The (20-21) surface of Rb2In4O7 in P-31m was studied in r²SCAN, where its surface energy σ equals 0.91 J/m^2. The (10-10) surface of δ′-NbN in P63/mmc was studied in r²SCAN, where its surface energy σ equals 2.47 J/m^2.